Simulation summary

- Ti4HfN5 (space group I4/m): GFN1-xTB (tight binding) bulk modulus B_0 222 GPa